DFT results

- amorphous Ga-Zn oxide (Ga:Zn = 1:1), O atom (bonded to 2 Ga and 1 Zn; 3.78 Å from the defect) at interstitial H (charge +1; as a hydroxyl; nearest metals Ga at 2.4 Å, Zn at 2.5 Å, Ga at 2.6 Å, Zn at 3.1 Å and Zn at 3.1 Å): r2SCAN meta-GGA (remark: such values missed their lab check; a learned potential made the glass; includes a lasting rearrangement of the glass) quadrupole coupling C_Q of ¹⁷O 4.09 MHz, field-gradient asymmetry η 0.40
- a-Ga-Zn-O (cation ratio Ga:Zn = 1:2), O atom (bonded to 1 Ga and 3 Zn; 3.52 Å from the defect) at an O vacancy (charge +2; the missing O was bonded to 1 Ga and 2 Zn; nearest metals Zn at 1.8 Å, Ga at 1.9 Å, Zn at 2.2 Å, Ga at 3.1 Å and Zn at 3.4 Å): LAK on r²SCAN geometries (remark: such values missed their lab check; a learned potential made the glass; includes a lasting rearrangement of the glass) quadrupole coupling C_Q of ¹⁷O 3.33 MHz
- Ga2O3 with an amorphous structure, O atom (bonded to 3 Ga; 2.47 Å from the defect) at an O vacancy holding two H (charge +2; as one H on metal and a hydroxyl; the missing O was bonded to 3 Ga; nearest metals Ga at 1.9 Å, Ga at 2.3 Å, Ga at 2.5 Å, Ga at 2.7 Å and Ga at 2.9 Å): HSE06 on r²SCAN geometries (remark: such values missed their lab check; a learned potential made the glass) quadrupole coupling C_Q of ¹⁷O 5.03 MHz
- a-Ga-Zn-O (cation ratio Ga:Zn = 2:1), O atom (bonded to 2 Ga and 1 Zn; 3.56 Å from the defect) at interstitial H (charge +1; as a hydroxyl; nearest metals Ga at 2.3 Å, Ga at 2.4 Å, Ga at 2.6 Å, Ga at 3.3 Å and Ga at 3.3 Å): r2SCAN meta-GGA (remark: such values missed their lab check; a learned potential made the glass) quadrupole coupling C_Q of ¹⁷O 4.12 MHz, field-gradient asymmetry η 0.08
- a-In-Zn-O (cation ratio In:Zn = 1:3), O atom (bonded to 2 In and 2 Zn at 1.93 to 2.24 Å), melt-quench model no. 6, without defects: r2SCAN meta-GGA (remark: such values missed their lab check; a learned potential made the glass) quadrupole coupling C_Q of ¹⁷O 1.08 MHz, field-gradient asymmetry η 0.41
- amorphous In-Ga-Zn oxide (In:Ga:Zn = 4:1:1), O atom (bonded to 1 In, 1 Ga and 1 Zn at 1.82 to 2.08 Å), defect-free, quenched sample 5: r2SCAN meta-GGA (remark: such values missed their lab check; a learned potential made the glass) quadrupole coupling C_Q of ¹⁷O 4.26 MHz, field-gradient asymmetry η 0.87
- amorphous In-Ga-Zn-O (In:Ga:Zn = 1:4:1), O atom (bonded to 2 Ga and 1 Zn; 3.50 Å from the defect) at interstitial H (charge +1; as a hydroxyl; nearest metals Ga at 2.3 Å, Zn at 2.3 Å, Ga at 2.4 Å, Ga at 2.5 Å and In at 2.8 Å): LAK on r²SCAN geometries (remark: such values missed their lab check; a learned potential made the glass) quadrupole coupling C_Q of ¹⁷O 4.78 MHz
- amorphous In-Ga-Zn-O (In:Ga:Zn = 3:2:1), O atom (bonded to 2 In and 1 Ga at 1.92 to 2.14 Å), melt-quench model no. 4, without defects: HSE06 on r²SCAN geometries (remark: such values missed their lab check; a learned potential made the glass) quadrupole coupling C_Q of ¹⁷O 4.52 MHz
- amorphous In-Ga-Zn oxide (In:Ga:Zn = 2:1:1), O atom (bonded to 2 In and 1 Ga; 3.38 Å from the defect) at an O vacancy with one H 2.6 Å away (charge -1; as H on metal; the missing O was bonded to 3 In; the metals nearest to the vacant site are In at 1.7 Å, In at 1.8 Å, In at 2.3 Å, In at 3.1 Å and Ga at 3.4 Å): r2SCAN meta-GGA (remark: such values missed their lab check; a learned potential made the glass; it may ionize in a larger cell; metals trap two of the electrons, and in HSE06 such forms are almost never as stable as charge +1) quadrupole coupling C_Q of ¹⁷O 4.93 MHz, field-gradient asymmetry η 0.77
- amorphous In-Ga-Zn-O (In:Ga:Zn = 10:1:1), O atom (bonded to 3 In at 2.05 to 2.19 Å), melt-quench model no. 6, without defects: r2SCAN meta-GGA (remark: such values missed their lab check; a learned potential made the glass) quadrupole coupling C_Q of ¹⁷O 3.41 MHz, field-gradient asymmetry η 0.60
- a-Ga-Zn-O (cation ratio Ga:Zn = 1:5), O atom (neighbours Ga at 1.97 Å (which has 4 O), Zn at 1.98 Å (3 O), Zn at 1.99 Å (4 O), Zn at 2.09 Å (3 O); 2.62 Å from the defect) at an O vacancy holding one H (charge +1; as H on metal; the missing O was bonded to 1 Ga and 3 Zn; nearest metals Ga at 1.8 Å, Zn at 2.0 Å, Zn at 2.5 Å, Zn at 2.7 Å and Ga at 3.2 Å): LAK on r²SCAN geometries (remark: such values missed their lab check; a learned potential made the glass) quadrupole coupling C_Q of ¹⁷O 3.07 MHz, field-gradient asymmetry η 0.55
- a-In-Ga-O (cation ratio In:Ga = 3:1), O atom (bonded to 2 In and 1 Ga; 3.87 Å from the defect) at an O vacancy (charge 0; the missing O was bonded to 2 In and 2 Ga; nearest metals Ga at 1.7 Å, In at 2.3 Å, Ga at 2.4 Å, In at 2.5 Å and Ga at 3.5 Å): LAK on r²SCAN geometries (remark: such values missed their lab check; a learned potential made the glass; the structure isn't a minimum in HSE06; it may ionize in a larger cell) quadrupole coupling C_Q of ¹⁷O 5.14 MHz
- amorphous In-Ga-Zn-O (In:Ga:Zn = 1:2:1), O atom (bonded to 1 In, 1 Ga and 1 Zn; 2.62 Å from the defect) at interstitial H (charge -1; as H on metal; nearest metals Ga at 1.6 Å, Zn at 2.6 Å, Ga at 2.8 Å, Zn at 2.9 Å and In at 3.0 Å): HSE06 on r²SCAN geometries (remark: such values missed their lab check; a learned potential made the glass; usually not the lowest form at this charge; includes a lasting rearrangement of the glass; the sign means little, as η is near 1) quadrupole coupling C_Q of ¹⁷O 5.37 MHz
- amorphous In-Ga-Zn-O (In:Ga:Zn = 1:3:2), O atom (bonded to 2 Ga and 1 Zn; 2.81 Å from the defect) at an O vacancy with one H 3.9 Å away (charge -1; as H on metal; the missing O was bonded to 2 Ga and 1 Zn; the metals nearest to the vacant site are Zn at 1.2 Å, Ga at 1.8 Å, Ga at 2.2 Å, Zn at 3.1 Å and Zn at 3.6 Å): HSE06 on r²SCAN geometries (remark: such values missed their lab check; a learned potential made the glass; metals trap two of the electrons, and in HSE06 such forms are almost never as stable as charge +1; includes a lasting rearrangement of the glass) quadrupole coupling C_Q of ¹⁷O 6.14 MHz
- a-In-Ga-O (cation ratio In:Ga = 2:1), O atom (bonded to 2 In and 1 Ga; 2.84 Å from the defect) at an O vacancy holding one H (charge +1; as H on metal; the missing O was bonded to 2 In and 2 Ga; nearest metals Ga at 1.8 Å, Ga at 2.6 Å, In at 2.7 Å, Ga at 3.5 Å and Ga at 3.5 Å): r2SCAN meta-GGA (remark: such values missed their lab check; a learned potential made the glass; includes a lasting rearrangement of the glass) quadrupole coupling C_Q of ¹⁷O 5.86 MHz, field-gradient asymmetry η 0.30
- a-In-Ga-O (cation ratio In:Ga = 1:2), O atom (bonded to 3 Ga; to 1 In and 2 Ga without the defect; 3.47 Å from the defect) at interstitial H (charge +1; as a hydroxyl; nearest metals Ga at 2.3 Å, Ga at 2.7 Å, In at 2.7 Å, Ga at 2.8 Å and Ga at 2.9 Å): HSE06 on r²SCAN geometries (remark: such values missed their lab check; a learned potential made the glass; includes a lasting rearrangement of the glass) quadrupole coupling C_Q of ¹⁷O 4.77 MHz
- amorphous In-Ga-Zn-O (In:Ga:Zn = 3:1:1), O atom (bonded to 2 In and 1 Ga; 2.53 Å from the defect) at an O vacancy holding one H (charge +1; as H on metal; the missing O was bonded to 2 In and 1 Ga; nearest metals Ga at 1.8 Å, In at 2.1 Å, In at 2.6 Å, In at 3.2 Å and In at 3.7 Å): HSE06 on r²SCAN geometries (remark: such values missed their lab check; a learned potential made the glass) quadrupole coupling C_Q of ¹⁷O 4.57 MHz
- a-In-Ga-O (cation ratio In:Ga = 1:5), O atom (bonded to 3 Ga; 3.83 Å from the defect) at an O vacancy holding two H (charge +2; as one H on metal and a hydroxyl; the missing O was bonded to 3 Ga; nearest metals Ga at 1.9 Å, Ga at 2.2 Å, Ga at 2.3 Å, In at 3.5 Å and Ga at 3.7 Å): HSE06 on r²SCAN geometries (remark: such values missed their lab check; a learned potential made the glass) quadrupole coupling C_Q of ¹⁷O 5.77 MHz
- amorphous In-Ga-Zn oxide (In:Ga:Zn = 2:3:1), O atom (bonded to 1 In, 1 Ga and 1 Zn; 2.84 Å from the defect) at interstitial H (charge -1; as H on metal; nearest metals In at 1.7 Å, Zn at 2.7 Å, Zn at 2.9 Å, Ga at 3.3 Å and Ga at 3.8 Å): HSE06 on r²SCAN geometries (remark: such values missed their lab check; a learned potential made the glass; usually not the lowest form at this charge; includes a lasting rearrangement of the glass) quadrupole coupling C_Q of ¹⁷O 4.69 MHz
- low-density a-InGaZnO4 (ρ = 5.53 g/cm³), O atom (bonded to 1 Ga and 3 Zn; 2.66 Å from the defect) at interstitial H (charge +1; as a hydroxyl; nearest metals Ga at 2.3 Å, Zn at 2.4 Å, Zn at 2.5 Å, Zn at 2.5 Å and Ga at 2.9 Å): HSE06 on r²SCAN geometries (remark: such values missed their lab check; a learned potential made the glass) quadrupole coupling C_Q of ¹⁷O 3.51 MHz
- amorphous In-Ga-Zn-O (In:Ga:Zn = 1:3:6), O atom (bonded to 2 Ga and 1 Zn at 1.81 to 2.04 Å), melt-quench model no. 7, without defects: HSE06 on r²SCAN geometries (remark: such values missed their lab check; a learned potential made the glass; the sign means little, as η is near 1) quadrupole coupling C_Q of ¹⁷O 4.69 MHz
- amorphous In-Ga-Zn-O (In:Ga:Zn = 2:1:3), O atom (bonded to 1 In and 2 Zn at 1.90 to 2.08 Å), melt-quench model no. 6, without defects: r2SCAN meta-GGA (remark: such values missed their lab check; a learned potential made the glass; the sign means little, as η is near 1) quadrupole coupling C_Q of ¹⁷O 3.15 MHz, field-gradient asymmetry η 0.92
- a-In-Zn-O (cation ratio In:Zn = 2:1), O atom (bonded to 3 In and 2 Zn at 2.11 to 2.39 Å), melt-quench model no. 4, without defects: HSE06 on r²SCAN geometries (remark: such values missed their lab check; a learned potential made the glass) quadrupole coupling C_Q of ¹⁷O 1.89 MHz
- a-In-Zn-O (cation ratio In:Zn = 1:2), O atom (bonded to 2 In and 1 Zn at 1.96 to 2.06 Å), melt-quench model no. 5, without defects: r2SCAN meta-GGA (remark: such values missed their lab check; a learned potential made the glass) quadrupole coupling C_Q of ¹⁷O 4.26 MHz, field-gradient asymmetry η 0.41
- amorphous In-Ga-Zn-O (In:Ga:Zn = 5:1:6), O atom (bonded to 1 Ga and 3 Zn; 3.63 Å from the defect) at interstitial H (charge -1; as H on metal; nearest metals Zn at 1.6 Å, Zn at 1.7 Å, In at 3.1 Å, In at 3.4 Å and Zn at 3.4 Å): LAK on r²SCAN geometries (remark: such values missed their lab check; a learned potential made the glass; usually not the lowest form at this charge; includes a lasting rearrangement of the glass) quadrupole coupling C_Q of ¹⁷O -2.70 MHz
- amorphous In-Ga-Zn-O (In:Ga:Zn = 1:1:2), O atom (bonded to 1 In, 1 Ga and 2 Zn; 3.88 Å from the defect) at an O vacancy holding one H (charge +1; as H on metal; the missing O was bonded to 2 Ga and 1 Zn; nearest metals Ga at 1.8 Å, Zn at 2.2 Å, Ga at 2.9 Å, Zn at 3.1 Å and Zn at 3.2 Å): LAK on r²SCAN geometries (remark: such values missed their lab check; a learned potential made the glass; includes a lasting rearrangement of the glass) quadrupole coupling C_Q of ¹⁷O 4.88 MHz
- amorphous In-Ga-Zn-O (In:Ga:Zn = 1:1:4), O atom (bonded to 2 Ga and 2 Zn; to 2 Ga and 1 Zn without the defect; 3.45 Å from the defect) at an O vacancy holding one H (charge +1; as H on metal; the missing O was bonded to 2 Ga and 2 Zn; nearest metals Ga at 1.8 Å, Ga at 1.9 Å, Zn at 2.5 Å, Zn at 2.7 Å and Zn at 3.3 Å): r2SCAN meta-GGA (remark: such values missed their lab check; a learned potential made the glass; includes a lasting rearrangement of the glass) quadrupole coupling C_Q of ¹⁷O 3.90 MHz, field-gradient asymmetry η 0.82
- amorphous In-Ga-Zn oxide (In:Ga:Zn = 2:1:2), O atom (bonded to 1 In, 1 Ga and 1 Zn; 3.31 Å from the defect) at interstitial H (charge +1; as a hydroxyl; nearest metals Ga at 2.5 Å, Ga at 2.5 Å, Zn at 2.6 Å, In at 2.7 Å and In at 2.7 Å): r2SCAN meta-GGA (remark: such values missed their lab check; a learned potential made the glass; includes a lasting rearrangement of the glass) quadrupole coupling C_Q of ¹⁷O 5.12 MHz, field-gradient asymmetry η 0.16
- a-In-Zn-O (cation ratio In:Zn = 5:1), O atom (bonded to 4 In; 3.49 Å from the defect) at an O vacancy (charge 0; the missing O was bonded to 3 In; nearest metals In at 2.3 Å, In at 2.3 Å, In at 2.4 Å, In at 2.8 Å and In at 3.2 Å): r2SCAN meta-GGA (remark: such values missed their lab check; a learned potential made the glass) quadrupole coupling C_Q of ¹⁷O 1.72 MHz, field-gradient asymmetry η 0.80
- In2O3 with an amorphous structure, O atom (bonded to 3 In; 2.71 Å from the defect) at an O vacancy (charge 0; the missing O was bonded to 4 In; nearest metals In at 2.0 Å, In at 2.2 Å, In at 2.5 Å, In at 2.5 Å and In at 3.4 Å): HSE06 on r²SCAN geometries (remark: such values missed their lab check; a learned potential made the glass; it may ionize in a larger cell) quadrupole coupling C_Q of ¹⁷O 4.82 MHz